Simulation summary

## cubic Laves phase Mg2Th, K at the Th position, 1 out of 8
HSE06 results
electronic DOS in a window of about ±0.4 eV centered on the Fermi energy: 0.822 states/eV per atom

## ZrTl2Ga intermetallic in Fmmm
HSE12s results
electronic DOS in a window of about ±0.4 eV centered on the Fermi energy: 0.299 states/eV per atom

## thallium cadmium antimonide (Tl3CdSb) in P21/m
LDA results
remark: doubtful: it includes the strain energy of another functional's geometry
ΔH_f: 0.06 eV per atom

## LaYAl2 intermetallic in P4/mmm
PBEsol results
remark: without LO-TO splitting
ω_max(Γ): 222 cm^-1

## titanium tantalum antimonide (Ti2TaSb) in P42/mmc, neutral antisite Ti on the Sb sublattice, supercell of 32 atoms
rev-vdW-DF2 results
electronic DOS in a window of about ±0.4 eV centered on the Fermi energy: 1.272 states/eV per atom

## iridium monosilicide (IrSi) in P21/c, (100) facet, 8.4 Å thick
optPBE-vdW results
electronic DOS in a window of about ±0.2 eV centered on the Fermi energy: 0.479 states/eV per atom

## Ba2ThAg2Se5 in C2/m, (100) surface, 6.3 Å film
HSE06 results
E_vac − E_CBM: 3.05 eV

## B4PAsSb2 in Pmm2, Si substituting for As, 1 in 8
rev-vdW-DF2 results
remark: doubtful: it includes the strain energy of another functional's geometry
energy of substitution: 0.13 eV

## Br2Cl4K2S in I4/m
PBEsol results
low-frequency dielectric constant: 10.0

## strontium gold nitride (Sr4Au2N) in I4/mmm, (100) facet, 12.6 Å thick
BEEF-vdW results
remark: doubtful: it includes the strain energy of another functional's geometry
surface energy γ: 0.45 J/m2

## magnesium cobalt chromium sulfide (MgCoCrS4) in Imma, neutral antisite Cr on the Co sublattice, supercell of 28 atoms
PBEsol results
total spin magnetic moment of the cell: 15 μ_B
largest local spin magnetic moment μ_spin: 2.738 μ_B

## NiWO4 in P2/c, Sb substituting for W, 25% Sb
AM05 results
remark: not the ground state
total spin magnetic moment of the cell: 7.026 μ_B
largest local spin magnetic moment μ_spin: 1.466 μ_B

## lead zirconate titanate 50/50 (Pb2ZrTiO6) in Cm, neutral Zr vacancy, supercell of 40 atoms
PBEsol results
remark: doubtful
calculated largest spacing between adjacent energy levels near the Fermi level: 1.532 eV

## AsSb4Y5 in I4/mmm
r2SCAN+SOC results
electronic DOS in a window of about ±0.2 eV centered on the Fermi energy: 0.103 states/eV per atom

## zirconium iridium arsenide (ZrIrAs) in P-62m, (10-10) facet, 17.0 Å thick
PBEsol results
surface energy γ: 1.99 J/m2

## Al2AsSb in Pm
mBEEF results
calculated largest spacing between adjacent energy levels near the Fermi level: 1.220 eV
calculated energy separation between the highest filled and lowest empty states: 1.220 eV

## palladium gold telluride (Pd2AuTe6) in P-31m, (10-10) facet, 12.3 Å thick
r2SCAN results
E_vac − E_F: 4.95 eV

## CaPb intermetallic in P4/mmm, (110) facet, 10.1 Å thick
SOGGA results
remark: doubtful: it includes the strain energy of another functional's geometry
surface energy γ: 0.59 J/m2

## tin platinum oxide (SnPtO4) in C2/m, nanosheet, 1 ML
OFR2 results
ionization potential: 7.15 eV

## strontium bismuth bromide (Sr4BiBr5) in C2/m, neutral H in an interstitial position, supercell of 30 atoms
AM05 results
calculated largest spacing between adjacent energy levels near the Fermi level: 1.669 eV
calculated energy separation between the highest filled and lowest empty states: 0.000 eV

## SrCu2Al3 intermetallic in Cmcm, Ga at the Al position (7-fold site), 1 out of 12
HSEsol results
electronic DOS in a window of about ±0.4 eV centered on the Fermi energy: 0.180 states/eV per atom

## Ti6MoCo5 in Immm, (001) surface, 18.8 Å film
r2SCAN results
remark: doubtful
E_vac − E_F: 4.28 eV

## C5NbSi3W in P3m1, neutral Cu in an interstitial position, 40 atoms per supercell, pure elements as reference
BEEF-vdW results
remark: doubtful: it includes the strain energy of another functional's geometry
energy of formation: 0.58 eV

## CHf4N4Zr in I4mm, O at the N position (site 1 of 4), 1 out of 20
r2SCAN results
a-axis length: 3.221 Å
cell length c: 22.88 Å
doped-site bond distance d_avg, averaged over the 6 nearest neighbours: 2.353 Å
change in cell volume per atom: 0.070 %

## tantalum iron phosphide (Ta4FeP) in P4/mcc, Zn at the Fe position, 1 out of 4
vdW-DF-cx results
remark: doubtful: it includes the strain energy of another functional's geometry
energy of substitution: 0.56 eV

## chalcopyrite silver selenogallate, Te at the Ga position, Te doping level: 10%
HSE06 results
a-axis length: 6.023 Å
cell length c: 11.30 Å
doped-site bond distance d_avg, averaged over the 4 nearest neighbours: 2.801 Å
change in cell volume per atom: 1.980 %

## Ti8C2N in C2/m, (001) surface, 13.4 Å film
PBEsol results
electronic DOS in a window of about ±0.2 eV centered on the Fermi energy: 1.025 states/eV per atom

## calcium platinum gallium silicide (Ca2Pt7GaSi3) in I-4m2, La at the Ca position, 1 out of 4
PBEsol results
electronic DOS in a window of about ±0.4 eV centered on the Fermi energy: 0.338 states/eV per atom

## manganese iron germanide (Mn2FeGe), film with its surfaces parallel to the (110) planes, thickness ≈ 8 Å, Re substituted for the outermost Mn
PBEsol results
remark: doubtful
E_vac − E_F: 4.70 eV

## lanthanum zinc silicide (LaZn3Si) in I4mm, (100) facet, 4.2 Å thick
vdW-DF2 results
remark: doubtful: it includes the strain energy of another functional's geometry
surface energy γ: 1.06 J/m2

## cadmium metagermanate (CdGeO3) in R-3c
r2SCAN results
ΔH_f: -1.59 eV per atom

## N3PSn2 in P21
PBEsol results
volume per atom: 13.6 Å³/atom